SrFeAl4 (space group Pmma) by r2SCAN -> plasma frequency 2.62 eV, RMS Fermi velocity 4.10 ×10⁵ m/s, interconnect figure of merit ρλ 31.5 ×10⁻¹⁶ Ω m², lowest free-carrier plasma energy 1.53 eV, highest plasma frequency ωp in any direction 3.54 eV, best-axis ρλ 16.9 ×10⁻¹⁶ Ω m²
Li2InIO6 (space group R3) by r2SCAN -> me* 0.51 m_e
ScNiAl4 (space group Pmma) by r2SCAN -> 3d-projected electron count per Sc site in the occupied bands 2.0, occupied Sc 3d band center relative to the Fermi level -2.05 eV, 3d-projected electron count per Ni site in the occupied bands 8.9, occupied Ni 3d band center relative to the Fermi level -3.05 eV, 3p-projected electron count per Al site in the occupied bands 2.3, occupied Al 3p band center relative to the Fermi level -4.11 eV
C14H12F2MgO6 (space group P21/c, monoclinic) by r2SCAN+rVV10 -> C44 10.7 GPa, C55 9.8 GPa, C66 8.6 GPa, C15 11.9 GPa, C25 1.1 GPa, C35 3.5 GPa
TaNb6Sb (space group Pm-3) by r2SCAN -> atomic volume 18.4 Å³ per atom
Ca3Ag4Ga4 (space group Immm) by r2SCAN -> Re(ε) at 633 nm -11, ε″(633 nm) 9.6
Au6Ag (space group P4/mmm, tetragonal) by r2SCAN -> atomic volume 18.8 Å³ per atom
NpNiCeO6 (space group P-31c, trigonal) by r2SCAN+U -> 6d-projected electron count per Np site in the occupied bands 1.6, DOS-weighted average of E − E_VBM over occupied Np 6d states -3.67 eV, 5f-projected electron count per Np site in the occupied bands 3.5, DOS-weighted average of E − E_VBM over occupied Np 5f states -1.56 eV, 2p-projected electron count per O site in the occupied bands 4.6, DOS-weighted average of E − E_VBM over occupied O 2p states -2.37 eV